First-principles data

[DFT (r2SCAN)] Co3Mn (space group Pm-3m, cubic): density = 8.21 g/cm³, cohesive energy = 4.32 eV/atom, states at Fermi level = 0.82 per eV per atom
[DFT (r2SCAN)] KCuCl2F (space group I4/mcm): density = 3.17 g/cm³, energy above competing phases = 21 meV/atom, cohesive energy = 3.33 eV/atom
[DFT-PBE] C15 V2Zr (space group Fd-3m, cubic): density = 6.46 g/cm³, energy above competing phases = 45 meV/atom, cohesive energy = 5.61 eV/atom, states at Fermi level = 1.99 per eV per atom [expt.: density 6.4 g/cm³]
[DFT (r2SCAN)] Ti3Sr2O8 (space group C2/m, monoclinic): density = 4.29 g/cm³, energy above competing phases = 46 meV/atom, cohesive energy = 6.48 eV/atom
[DFT (r2SCAN)] Ba2CrB2O6 (space group C2/m, monoclinic): density = 4.84 g/cm³, energy above competing phases = 25 meV/atom, cohesive energy = 6.16 eV/atom
[DFT (r2SCAN)] Cu2BaH (space group P3m1, trigonal): density = 5.65 g/cm³, cohesive energy = 3.09 eV/atom, states at Fermi level = 0.225 per eV per atom
[DFT (r2SCAN)] ThAsN (space group P4/nmm, tetragonal): density = 9.80 g/cm³, cohesive energy = 5.94 eV/atom, states at Fermi level = 0.11 per eV per atom
[DFT (r2SCAN)] AgLiO2 (space group C2/m, monoclinic): density = 5.61 g/cm³, energy above competing phases = 43 meV/atom